First-principles data

Crystal	Space group	Case	Method	Remark	Result	measured
Cd5SSeTe3	R3m	+1.6% uniaxial strain along [0001]	HSE06 hybrid DFT	without LO-TO splitting	ω_max(Γ) 266 cm^-1	-
ZnLu2O4	Fd-3m	-	r2SCAN meta-GGA	-	theoretical density 8.479 g/cc; average nearest-neighbor distance 2.108 Å; unit-cell parameter a 9.089 Å; avg. NN distance at the Zn site (4 neighbors) 2.064 Å	-
BaSnF6	R-3m	+2% uniaxial strain along [11-20]	r2SCAN+SOC	-	elastic strain energy 1.319 meV atom⁻¹; uniaxial tensile stress (negative in compression) 1.373 GPa	-
Mg2C	Fm-3m	-1.5% (001) biaxial strain	HSE06 hybrid DFT	without LO-TO splitting	ω_max(Γ) 442 cm^-1	-
Fr2LuAgBr6	Fm-3m	+1.5% uniaxial strain along [110], other dimensions held	r2SCAN+D3(BJ)-ATM	-	calculated band-gap energy 3.5 eV	-
BaSe	P63/mmc	-	HSE06 hybrid DFT	-	calculated band-gap energy 2.6 eV	BaSe (Fm-3m): band gap 3.7 eV
BaMg2Ag4	I4/mmm	-	r2SCAN+rVV10	-	formation energy -0.2 eV atom⁻¹	-
MgTi3C	Pm-3m	-	PET-MAD-S 1.6 (machine-learned potential)	-	volume 15 A^3/atom	-
LiBa2TiO6	Fm-3m	-	DFT (PBEsol)	-	Poisson's ratio (Hill) 0.371; longitudinal sound velocity vl (polycrystalline) 4.740 km/s; S-wave velocity of the polycrystalline material 2.145 km/s; elastic Debye temperature θD 305.8 K	-
ordered Cs0.5K0.5O	C2/c	-	SCAN+rVV10	-	average electron effective mass 0.94 m_0	-
ordered Hf0.5Zr0.5O2	Cmmm	+1% (100) biaxial strain	DFT (PBEsol)	without LO-TO splitting	ω_max(Γ) 765 cm^-1	-
In2AlNSb2	P3m1	2 GPa	r2SCAN meta-GGA	-	volume 25 A^3/atom	-